Computed values

isolated Mo adatom on Cu(111) whose top layer contains Ti at a fraction of 1/4 by r2SCAN+rVV10 (remark: not checked against measurements; the program warned about an electronic state; the added element's arrangement is assumed) => hopping diffusion barrier in the easiest direction 0.314 eV
Ru self-adatom on Ru(0001) by r2SCAN+rVV10 (remark: this method missed its lab check on barriers; functionals disagree on its spin) => hopping diffusion barrier in the easiest direction 0.437 eV